{"compound": "CoCl2 adspecies on the Si termination of CoSi2(111)", "method": "optB88-vdW//rev-vdW-DF2", "remark": "the same calculation in rev-vdW-DF2 missed its lab check on binding energies", "harmonic Gibbs free energy of adsorption at 10 Pa and 200 °C [eV]": -2.02, "harmonic Gibbs free energy of adsorption at 10 Pa and 300 °C [eV]": -1.74, "harmonic Gibbs free energy of adsorption at 10 Pa and 400 °C [eV]": -1.47}
{"compound": "Si", "system": "boron in an interstitial position, net spin 0 μB at charge +1 and 1 μB at charge 0", "method": "r²SCAN", "remark": "one charge is never the lowest (negative U); such energies were too low in their lab check", "vertical photoionization energy for electron emission from charge state 0 [eV]": 0.72, "vertical transition energy for radiative hole capture, initial charge state 0 [eV]": 0.05}
{"compound": "amorphous silicon oxyfluoride (SiOF) whose F atomic fraction is 7% (represented by Si36F8O68)", "system": "one Ne atom", "method": "PBE0-D3(BJ) on r2SCAN+rVV10 geometries", "remark": "not checked against measurements; the glass is a bond-switching model", "solution energy at the most stable site (relative to the free gas, negative if bound, median of 5 cells) [eV]": -0.08}
{"compound": "amorphous In-Ga-Zn-O (In:Ga:Zn = 1:3:2)", "system": "Ga atom (bonded to 4 O; 1.90 Å from the defect) at an O vacancy (charge +2; the missing O was bonded to 3 Ga; nearest metals Ga at 1.9 Å, Ga at 1.9 Å, Ga at 2.4 Å, Zn at 2.7 Å and Zn at 3.1 Å)", "method": "HSE06 on r2SCAN geometries", "remark": "such values missed their lab check; a learned potential made the glass", "quadrupole interaction constant C_Q of the ⁷¹Ga nucleus [MHz]": 27.1}
{"compound": "oxygen vacancy in amorphous gallium–zinc oxide (Ga:Zn atomic ratio 2:1)", "system": "mean over samples, Fermi level at the conduction band minimum, against ½O2", "method": "HSE06 (relaxed in HSE06)", "remark": "a learned potential made the glass; not checked against measurements", "formation energy of the most stable site plus percolation barrier for migration, charge +2 [eV]": 5.04}
{"compound": "gaseous SiCl2(AsH3)", "system": "name: (arsine)dichlorosilicon", "method": "binary-encounter-Bethe (BEB) theory on Hartree-Fock orbitals with an ωB97M-V threshold", "remark": "not checked against measurements", "10 eV total electron ionisation (EI) cross-section [Å²]": 0.358, "12 eV total electron ionisation (EI) cross-section [Å²]": 0.965, "15 eV total electron ionisation (EI) cross-section [Å²]": 2.81, "20 eV total electron ionisation (EI) cross-section [Å²]": 6.54, "30 eV total electron ionisation (EI) cross-section [Å²]": 11.2, "50 eV total electron ionisation (EI) cross-section [Å²]": 14.4}
{"compound": "gas-phase dissociative ionization e⁻ + ZnMe2(PMe3) → ZnMe(PMe3)⁺ + CH3 + 2 e⁻", "method": "PBE0-D3(BJ)//ωB97X-D3(BJ)", "remark": "not checked against measurements", "thermochemical threshold at 0 K [eV]": 7.39}
{"compound": "α-AlF3(01-12) plus one AlF3 unit", "system": "reaction Al* + 3 F* + 2 Hacac(g) → AlF(acac)2(g) + 2 HF(g) at the added Al atom (originally bonded to 5 F), 1.92 nm² cell", "method": "ωB97M-V//r2SCAN+rVV10", "remark": "r2SCAN+rVV10 missed its lab check on which materials etch", "energy change of the overall reaction per etched atom [eV]": 2.14}
{"compound": "bare Cu(111) versus amorphous Si3N4 with 4.3 NH2 and 4.3 NH per nm²", "system": "initial uptake of tetrakis(tert-butoxo)hafnium with no inhibitor, precursor at 10 Pa", "method": "transition-state theory on rev-vdW-DF2//r2SCAN+rVV10 (no better than guessing on published processes)", "remark": "this method missed its lab check on sticking probabilities; first steps on ideal surfaces, not a film's selectivity; one patch of a glass that a learned potential made; the limits are for a further step that takes 1 s or no time; the slab has a lower form; this approach missed its lab check on selectivity", "lower limit of log_10[R_uptake(Cu(111))/R_uptake(Si3N4)] at 250 °C": -3.2, "lower limit of log_10[R_uptake(Cu(111))/R_uptake(Si3N4)] at 350 °C": -4.1, "maximum log10 ratio of uptake rates, Cu(111) over Si3N4, at 250 °C (upper bound)": -0.3, "maximum log10 ratio of uptake rates, Cu(111) over Si3N4, at 350 °C (upper bound)": 0.2}
{"compound": "polar o-phase (Pca21) HfO2 (100) film with 6 layers of metal ions and vacuum on both sides", "system": "polar axis c, 1×2 cell, bare, doped with 1 La for Hf and 1 interstitial H per 51 Å² cell, dopants in the middle layers", "method": "PBEsol on r2SCAN+rVV10 geometries", "remark": "not checked against measurements; the doped film is only metastable", "solution energy relative to hexagonal La2O3, H2O and monoclinic HfO2 [eV per La]": 0.559, "magnitude of the doping-induced change in the vacuum-level step [eV]": 0.13}
{"compound": "amorphous MoO3 with 4.1 OH/nm² (model of the native oxide on Mo)", "system": "reaction C4H9S* → C4H8 + SH* at a full inhibitor layer of butanethiol (bound by BuSH + OH* → C4H9S* + H2O; 4.1 per nm²), 1.46 nm² cell", "method": "transition-state theory on rev-vdW-DF2//r2SCAN+rVV10", "remark": "r2SCAN+rVV10 missed its lab check on layers' densities and losses; its electronic state is in doubt; may be too low, as electrons probably enter the slab's coarsely sampled conduction band; one patch of a glass that a learned potential made", "Arrhenius Ea of the forward reaction at 250 °C [eV]": 1.90, "log10 of the first-order rate constant of the forward reaction in s⁻¹ at 250 °C": -4.7, "log10(k_−1/s⁻¹) for the reverse step at 250 °C": 1.7}
{"compound": "bare (111)-oriented copper surface", "system": "Cl atom (bonded to Mo, and to Cu of the surface) of intact adsorbed MoO2Cl2, coverage 1.14 per nm²", "method": "r2SCAN on r2SCAN+rVV10 geometries", "remark": "partly dissociated, with a bond stretched by over 18%; at best metastable, as a reacted form is lower", "ground-state Bader charge of Cl [e]": -0.54, "q_Bader(Cl) with the core hole (hole charge included) [e]": -0.01, "adsorbate Bader electron gain in the core-hole state (overstates charge transfer)": 0.70}
{"compound": "Sb_S point defect in suspended monolayer 2H-WS2", "method": "HSE", "remark": "such sites, shapes and spins missed their lab check", "net spin polarization N_↑ − N_↓ in the +1 charge state [μ_B]": 2, "nearest-neighbor distance of the Sb atom (to W) in the +1 charge state [Å]": 2.83, "net Bader charge of Sb in the +1 charge state [e]": 0.31, "net spin polarization N_↑ − N_↓ in the 0 charge state [μ_B]": 1, "nearest-neighbor distance of the Sb atom (to W) in the 0 charge state [Å]": 2.76, "net Bader charge of Sb in the 0 charge state [e]": 0.18}
{"compound": "the reaction Al(CH3)* → Al* + CH3* on Al/Sc-terminated Al3Sc(111) precovered with 9.5 C per nm²", "system": "1.16 nm² cell", "method": "harmonic transition-state theory on RPBE//rev-vdW-DF2", "remark": "the surface itself rearranges; the layer rearranges into a higher form than its reference, and a lower one may exist; the layer has a lower arrangement that the search missed; the barrier may be far too high, as the path may not begin at the reactant's lowest pose; may include a further rebuilding of the surface", "log10 of the forward rate constant in s⁻¹ at 200 °C": 0.4, "log10 of the forward rate constant in s⁻¹ at 300 °C": 2.6, "log10 of the forward rate constant in s⁻¹ at 400 °C": 4.2}
{"compound": "an isolated pair of neutral Se and La atoms", "system": "lowest electronic state found, head-on collision, by centre-of-mass energy", "method": "scalar-relativistic r2SCAN", "remark": "not checked against measurements; r2SCAN's free La atom has a configuration that isn't the lowest in CCSD(T)", "distance of closest approach r0 at E = 1 eV [Å]": 1.907, "distance of closest approach r0 at E = 3 eV [Å]": 1.851, "distance of closest approach r0 at E = 10 eV [Å]": 1.712, "distance of closest approach r0 at E = 30 eV [Å]": 1.502, "distance of closest approach r0 at E = 100 eV [Å]": 1.207}
{"compound": "Ti(0001) with 0.8 Br/nm² on the terrace", "system": "etch step *TiBr2 + *Br → TiBr3(g) (the Ti is an adatom, and takes Br from the terrace), 1.19 nm² cell", "method": "RPBE//r2SCAN+rVV10", "remark": "not checked against measurements; its electronic state is in doubt; other bonds change too; r2SCAN+rVV10's magnetism here may be an artefact", "activation energy Ea [eV]": 0.28, "reverse reaction barrier with the products still adsorbed [eV]": 0.06}
{"compound": "bare Mo(110)", "system": "bis(diethylamino)silane adsorbed on a full inhibitor layer of aniline (bound by aniline → C6H6N* + ½ H2; 2.6 per nm²), 1.54 nm² cell", "method": "r2SCAN+rVV10", "interatomic distance of the closest molecule–inhibitor hydrogen–hydrogen pair [Å]": 2.25, "z(Si, precursor) − z(top heavy atom, undisturbed layer) [Å]": 3.4, "net Bader charge of the adsorbed molecule [e]": -0.01}
{"compound": "Ge4Se3S", "space_group": "P-1", "system": "arsenic dopant on a sulfur site, an ordered alloy", "method": "r2SCAN+rVV10", "Bader charge of the As atom in charge state 0 [e]": -0.54, "Bader charge of the As atom in charge state -1 [e]": -0.63}
{"compound": "HfO2 + 6.25 at.% La + 3.12 at.% W (cation basis), orthorhombic Pbca, antipolar", "system": "stress-free, one quasi-random Hf29La2WO64 cell", "method": "LDA", "remark": "not checked against measurements", "minimum pseudocubic lattice parameter [Å]": 4.990, "intermediate pseudo-cubic cell parameter [Å]": 5.037, "long-axis lattice parameter of the pseudocubic cell [Å]": 5.199}
{"compound": "film of HfO2 on nitrided-SiO2/Si(001)", "system": "O atom (bonded to 4 Hf at 2.08 to 2.25 Å; 2.2 Å into the amorphous HfO2 from the SiO2/HfO2 interface nearest the channel's lower face) in a stack", "method": "r2SCAN ΔSCF on HSE06 geometries", "remark": "atoms' shifts narrowly missed their lab check; one small model of the interface; a final state kept from drawing electrons into an empty level; includes this model's interface dipole", "shift in oxygen 1s binding energy from the average for atoms inside the amorphous SiO2 layer atop the channel [eV]": -0.68}
{"compound": "9-cation-layer unsupported (100) slab of anatase TiO2 (space group I41/amd)", "system": "bare", "method": "r2SCAN+rVV10", "remark": "not checked against measurements", "layer-resolved ECoN averaged over both slab faces, cation layer 1 from the surface": 4.5, "layer-resolved ECoN averaged over both slab faces, cation layer 2 from the surface": 5.7, "layer-resolved ECoN averaged over both slab faces, cation layer 3 from the surface": 5.9, "layer-resolved ECoN averaged over both slab faces, cation layer 4 from the surface": 6.0, "layer-resolved ECoN averaged over both slab faces, cation layer 5 from the surface": 5.9}
{"compound": "gas-phase dissociation InEtCl⁻ → InEt + Cl⁻", "method": "ωB97M-V//ωB97X-D3(BJ)", "remark": "not checked against measurements", "0 K dissociation energy [eV]": 1.36}
{"compound": "an isolated pair of neutral Na and Co atoms", "system": "lowest electronic state found, spin-unrestricted", "method": "scalar-relativistic r2SCAN", "spin-squared expectation value ⟨S²⟩ at 1 Å": 0.00, "spin-squared expectation value ⟨S²⟩ at 1.1 Å": 0.00, "spin-squared expectation value ⟨S²⟩ at 1.2 Å": 0.00, "spin-squared expectation value ⟨S²⟩ at 1.3 Å": 2.03, "spin-squared expectation value ⟨S²⟩ at 1.4 Å": 2.04, "spin-squared expectation value ⟨S²⟩ at 1.5 Å": 2.05}
{"compound": "neutral He atom interacting with a neutral B atom in vacuum", "system": "lowest electronic state found, head-on collision, by centre-of-mass energy", "method": "scalar-relativistic MP2", "remark": "not checked against measurements", "distance of closest approach r0 at E = 1000 eV [Å]": 0.0921}
{"compound": "short-circuited capacitor of tetragonal P4mm BaTiO3(001) with Ir-terminated IrAl(001) electrodes", "system": "16 cation planes thick, ending in TiO2 below and BaO above, CsCl-type IrAl strained to fit the film, abrupt single-domain model, at the top electrode", "method": "TASK on r2SCAN+rVV10 geometries", "remark": "the same calculation in r2SCAN+rVV10 missed its lab check; the electrode is strained by up to 6.2%; carriers spilled into the film in r2SCAN+rVV10, so barriers and fields reflect a pinned band edge, not the interface; includes any change in the interface's bonding", "n-type Schottky barrier for P away from the electrode relative to P toward it [eV]": -1.06}
{"compound": "O2_i molecule in a-In-Ga-Zn-O at an In:Ga:Zn atomic ratio of 3:1:1", "system": "at a site beside a void where it rests at charge 0 as a triplet O2 molecule, with O bonded to In at 2.59 Å, and O bonded to no metal, Fermi level at the conduction band minimum, against O2 gas", "method": "HSE", "remark": "a learned potential made the glass; not checked against measurements, and a related check on crystals missed; without dispersion; one site in one model; includes a lasting rearrangement of the glass", "E^f (q = -1) [eV]": 0.71, "E^f (q = -2) [eV]": 0.55}
{"compound": "gaseous MoCl6⁺", "system": "doublet, rearranged, cation of: molybdenum hexachloride", "method": "ωB97X-D3(BJ)", "zero-point energy [eV]": 0.229, "minimum harmonic frequency ω_min [cm-1]": 46, "harmonic wavenumber of the highest-frequency mode [cm-1]": 586}
{"compound": "gas-phase reaction Ni(C5Me5)2 → Ni(C5Me5) + C5Me5", "method": "a collision-limit estimate on PBE0-D3(BJ)", "remark": "not checked against measurements; a ground state's spin is unsure", "log10 of the upper limit to the high-pressure-limit rate constant (s⁻¹) at 200 °C": -16.9, "log10 of the upper limit to the high-pressure-limit rate constant (s⁻¹) at 300 °C": -10.1, "log10 of the upper limit to the high-pressure-limit rate constant (s⁻¹) at 400 °C": -5.3}
{"compound": "short-circuited metal-insulator-metal stack (metal: Mo(110), insulator: wurtzite Al0.75Sc0.25N(0001))", "system": "8 cation planes thick, ordered alloy with zigzag chains of the rarer cation, bcc Mo strained to fit the film, abrupt single-domain model", "method": "RPBE on r2SCAN+rVV10 geometries", "remark": "the same calculation in r2SCAN+rVV10 missed its lab check; the electrode is strained by up to 6.3%; includes any change in the interface's bonding", "n-type Schottky barrier for P away from the electrode relative to P toward it [eV]": -0.75}
{"compound": "adsorption system of C2H2 on hydroxylated HfO2(-111) (monoclinic phase), 2.3 terminal and 2.3 bridging OH nm^-2", "system": "coverage 0.76 per nm², intact", "method": "RPBE-D3//r2SCAN+rVV10", "remark": "not checked against measurements; a bond of the surface opens", "adsorption energy, defined as E(adsorbate/surface) − E(surface) − E(free adsorbate) [eV]": -0.38}
{"compound": "diamond (C)", "system": "substitutional palladium, charge -1, 3 unpaired electrons, no free-carrier scattering", "method": "r2SCAN + T-matrix and Boltzmann transport", "remark": "this method missed its lab check on dopants that give free carriers; leaves out scattering by the defect's spin or reorientation", "defect concentration at which κ_latt(300 K) is 10% below its defect-free value [cm⁻³]": 1.4e+18, "defect concentration at which κ_latt(300 K) is 50% below its defect-free value [cm⁻³]": 2e+19}
{"compound": "glassy Ta2O5", "system": "one H2 molecule, at one cell's bottleneck, in a ring of 6 Ta and 6 O atoms, centred 1.74 Å from the nearest atom of the undisturbed glass, closest contact H to O 2.11 Å, at the transition state", "method": "r2SCAN+rVV10", "remark": "a learned potential made the glass; bonds of the glass change", "molecular Bader charge [e]": 0.00, "intramolecular bond length [Å]": 0.736, "Δr_max of the host atoms [Å]": 0.63, "glass strain energy [eV]": 0.78}